First-principles data

* Sc5S7 (C2/m): DFT (PBEsol) modulus of rigidity (G) 48 GPa, Young's modulus (Y) 123 GPa